First-principles data

Task: estimate the LAK on r2SCAN geometries result for an In atom (neighbours O at 2.14, 2.14, 2.21, 2.23, 2.26 and 2.29 Å; nearest metal Zn at 3.02 Å; 4.92 Å from the defect) at an O vacancy with one H 3.3 Å away (charge 0; as H on metal; the missing O was bonded to 1 In and 2 Zn; the metals nearest to the vacant site are In at 2.0 Å, In at 2.0 Å, In at 2.6 Å, In at 2.7 Å and In at 3.8 Å) in amorphous In-Zn mixed oxide with a molar In-to-Zn ratio of 2:1 (remark: not checked against measurements; a learned potential made the glass; it may ionize in a larger cell; the isotropic part lacks core polarization; this form is never the stable one in HSE06).
Answer: isotropic hyperfine constant A_iso of ¹¹⁵In 78.0 MHz, ¹¹⁵In hyperfine coupling tensor principal component (smallest in magnitude) 75.0 MHz, A_mid(¹¹⁵In) (hyperfine principal value of intermediate magnitude) 75.0 MHz and ¹¹⁵In hyperfine coupling tensor principal component (largest in magnitude) 85.0 MHz